Computed values

When Zr4C2O in C2/m is calculated with DFT-LDA (remark: doubtful: it includes the strain energy of another functional's geometry), the formation energy is -1.45 eV atom⁻¹.

When the magnesium rhodium aluminum silicide Mg4Rh8AlSi3 in Pm-3m is calculated with DFT (PBEsol), the formation energy is -0.81 eV atom⁻¹.

We ran r2SCAN meta-GGA on the Zr-In-Al-Ga compound Zr8In4AlGa3 in I4/mmm and found that its formation energy is -0.51 eV atom⁻¹.

When SnGe3Se4S4 in P1 is calculated with SevenNet-l3i5+D3(BJ) (machine-learned potential), the formation energy is -0.32 eV atom⁻¹.

When TaV5Cr2 in I4/mmm is calculated with DFT (PBEsol), the formation energy is 0.00 eV atom⁻¹.

When Ga4Li4S4Te3Se in P1 is calculated with PET-OMat-S (machine-learned potential), the formation energy is -0.85 eV atom⁻¹.

We ran DFT (PBEsol) on the Pt-Pd-Cu compound Pt4PdCu7 in P-3m1 and found that its formation energy is -0.11 eV atom⁻¹.

We ran DFT-LDA on the Fe-Pt-Pd-Ni compound Fe6Pt3PdNi2 in P4/mmm and found that its formation energy is -0.04 eV atom⁻¹.

When the beryllium tin lead antimonide Be2SnPbSb4 in I-4 is calculated with HSE06 hybrid DFT (remark: doubtful: it includes the strain energy of another functional's geometry), the formation energy is 0.01 eV atom⁻¹.

We ran HSE06 hybrid DFT on a sheet of PbSnS2 in P21/c (1 layer) (remark: doubtful: it includes the strain energy of another functional's geometry) and found that its formation energy is -0.46 eV atom⁻¹.

When the lithium barium indium chloride LiBaInCl6 in P312 is calculated with r2SCAN meta-GGA, the formation energy is -2.04 eV atom⁻¹.

We ran TM on the indium gallium telluride InGaTe in P3m1 (remark: doubtful: it includes the strain energy of another functional's geometry) and found that its formation energy is -0.11 eV atom⁻¹.

When Al3B5N5P3 in Cm is calculated with r²SCAN+D3(BJ), the formation energy is -0.67 eV atom⁻¹.

We ran r²SCAN+SOC on the Nb-W-Mo compound NbW3Mo2 in Imma (remark: doubtful: it includes the strain energy of another functional's geometry) and found that its formation energy is -0.06 eV atom⁻¹.

When PdPtTe3Se in P3m1 is calculated with r²SCAN+D3(BJ), the formation energy is -0.38 eV atom⁻¹.

When the Hf-Ti-Cu compound HfTiCu in P4/nmm is calculated with r2SCAN meta-GGA, the formation energy is -0.13 eV atom⁻¹.

When the Ba-Y-In compound BaYIn2 in P4/mmm is calculated with HSE06 hybrid DFT (remark: doubtful: it includes the strain energy of another functional's geometry), the formation energy is -0.54 eV atom⁻¹.

We ran DFT-LDA on the Pd-Ag compound PdAg8 in I4/mmm (remark: doubtful: it includes the strain energy of another functional's geometry) and found that its formation energy is 0.01 eV atom⁻¹.

When the yttrium cobalt antimonide YCoSb2 in P4/nmm is calculated with r2SCAN meta-GGA, the formation energy is -0.65 eV atom⁻¹.

When the Y-Pd-Al compound YPd5Al2 in I4/mmm is calculated with MACE-MPA-0 (machine-learned potential), the formation energy is -0.94 eV atom⁻¹.

We ran r²SCAN+D3(BJ) on the hafnium titanium tin sulfide HfTiSnS6 in Cm and found that its formation energy is -1.31 eV atom⁻¹.

When TiZrHfS2Se4 in P-1 is calculated with HSE06+D3(BJ) (remark: doubtful: it includes the strain energy of another functional's geometry), the formation energy is -1.54 eV atom⁻¹.

When the Pt-Ag-Ga compound Pt3AgGa2 in P4/mmm is calculated with DFT (PBEsol), the formation energy is -0.43 eV atom⁻¹.

We ran rev-vdW-DF2 on Ti2HfS3Se3 in Cm and found that its formation energy is -1.38 eV atom⁻¹.